- gaseous [(LiH)2]⁻, doublet, rearranged, anion of: lithium hydride dimer: ωB97X-D3(BJ) (remark: the ion is at best metastable) zero-point energy 0.263 eV, lowest harmonic wavenumber 146 cm-1, highest harmonic wavenumber 1543 cm-1
- gaseous TiCl3(StBu), name: (tert-butanethiolato)trichlorotitanium: ωB97X-D3(BJ) zero-point energy 3.524 eV
- gaseous InMe2(StBu), name: (tert-butanethiolato)dimethylindium: ωB97X-D3(BJ) zero-point energy 5.332 eV
- gaseous BFCl2, name: dichlorofluoroborane: ωB97X-D3(BJ) zero-point energy 0.253 eV
- gaseous Zn(CF3)2⁺, doublet, cation of: bis(trifluoromethyl)zinc: ωB97X-D3(BJ) zero-point energy 0.718 eV
- gaseous Mo(CO)5⁺, doublet, cation of: pentacarbonylmolybdenum: ωB97X-D3(BJ) zero-point energy 1.100 eV
- gaseous TiF3(NH3)⁻, singlet, in loosely held pieces, anion of: amminetrifluorotitanium: ωB97X-D3(BJ) (remark: a ground state's spin is unsure) zero-point energy 1.131 eV, lowest harmonic wavenumber 36 cm-1, highest harmonic wavenumber 3590 cm-1
- gaseous SiH2(NSi2H6)⁺, singlet, cation of: (disilylamido)dihydridosilicon: ωB97X-D3(BJ) zero-point energy 2.045 eV
- gaseous Sn(dmamp)2, name: bis(1-dimethylamino-2-methyl-2-propoxo)tin: ωB97X-D3(BJ) zero-point energy 10.977 eV
- gaseous SiFBrI, name: bromofluoroiodosilyl radical: ωB97X-D3(BJ) zero-point energy 0.139 eV
- gaseous COS⁺, doublet, cation of: carbonyl sulfide: ωB97X-D3(BJ) zero-point energy 0.238 eV
- gaseous SiH2Ph, name: dihydrido(phenyl)silicon: ωB97X-D3(BJ) zero-point energy 2.917 eV
- gaseous HN3⁺, doublet, cation of: hydrazoic acid: ωB97X-D3(BJ) zero-point energy 0.534 eV